Computed values

[DLPNO-CCSD(T)/CBS//B3LYP-D4 plus ωB97M-V/SMD solvation] aqueous reaction H2O2 + H8O6Si4 (SMILES O[Si]1(O)O[SiH2]O[SiH2]O[SiH2]O1) → Si(OH)2(OOH)(OSiH2OSiH2OSiH2OH), 1 M undissociated species in pure water, implicit solvent only (remark: checked against only a few measurements): ΔG_rxn at 25 °C = 54.1 kJ mol⁻¹
[PBE0-D3(BJ)/SMD//B3LYP-D4] the aqueous reaction H3PO4 + Si(OH)3(OIn(OH)2(H2O)) → P(O)(OH)2(OIn(OH)2(H2O)) + Si(OH)4, undissociated molecules at 1 mol/L in pure water, no explicit solvent (remark: checked against only a few measurements): ΔG_rxn at 25 °C = -33.2 kJ mol⁻¹
[DLPNO-CCSD(T)/CBS//B3LYP-D4 plus ωB97M-V/SMD solvation] transformation of CH3C(O)OOH plus SiH2(OH)(SiH3) into CH3COOH plus SiH(OH)2(SiH3) under aqueous conditions, 1 M undissociated species in pure water, implicit solvent only (remark: checked against only a few measurements): ΔG_rxn at 25 °C = -448.0 kJ mol⁻¹
[LC-ωPBE-D3(BJ)/SMD//B3LYP-D4] the aqueous reaction HCl + Ge(OH)(GeH3)2(OGeH3) → GeH3(OH) + GeCl(OH)(GeH3)2, undissociated molecules at 1 mol/L in pure water, no explicit solvent (remark: checked against only a few measurements): ΔG_rxn at 25 °C = -48.7 kJ mol⁻¹
[ωB97M-V/SMD//B3LYP-D4] the aqueous reaction Si(NH2)3(NHSiH3) + H2O2 → NH3 + Si(NH2)2(OOH)(NHSiH3), undissociated molecules at 1 mol/L in pure water, no explicit solvent (remark: checked against only a few measurements): ΔG_rxn at 25 °C = -36.3 kJ mol⁻¹, reaction energy (electronic, no ZPE or thermal corrections) = -33.1 kJ mol⁻¹
[PBE0-D3(BJ)/SMD//B3LYP-D4] solution-phase reaction H2O2 + In(OH)2(NHInF2(H2O))(H2O) → InF2(OOH)(H2O) + In(OH)2(NH2)(H2O) (H2O solvent), 1 M undissociated species in pure water, implicit solvent only (remark: checked against only a few measurements): ΔG_rxn at 25 °C = 30.9 kJ mol⁻¹
[ωB97M-V/SMD//B3LYP-D4] the aqueous reaction H10F2N4Si4 (SMILES F[Si]1(F)N[SiH2]N[SiH2]N[SiH2]N1) + H3PO4 → SiF2(OP(O)(OH)2)(NHSiH2NHSiH2NHSiH2NH2), undissociated molecules at 1 mol/L in pure water, no explicit solvent (remark: checked against only a few measurements): ΔG_rxn at 25 °C = -36.3 kJ mol⁻¹, reaction energy (electronic, no ZPE or thermal corrections) = -99.2 kJ mol⁻¹
[PBE0-D3(BJ)/SMD//B3LYP-D4] transformation of SiH2(CH3)2 plus HF into SiHF(CH3)2 plus H2 under aqueous conditions, 1 M undissociated species in pure water, implicit solvent only (remark: checked against only a few measurements; the continuum hydrates HF too weakly): ΔG_rxn at 25 °C = -104.0 kJ mol⁻¹
[r2SCAN-D4/SMD//B3LYP-D4] aqueous reaction H3PO4 + [SiF3(OAl(OH)3)]⁻ → SiF3(OP(O)(OH)2) + [Al(OH)4]⁻, 1 M undissociated species in pure water, implicit solvent only (remark: checked against only a few measurements): ΔG_rxn at 25 °C = 66.3 kJ mol⁻¹
[DLPNO-CCSD(T)/CBS//B3LYP-D4 plus ωB97M-V/SMD solvation] the aqueous reaction HCl + Al(OH)2(NHAlF(OH)(H2O))(H2O) → Al(OH)2(NH2)(H2O) + AlFCl(OH)(H2O), undissociated molecules at 1 mol/L in pure water, no explicit solvent (remark: checked against only a few measurements): ΔG_rxn at 25 °C = -71.9 kJ mol⁻¹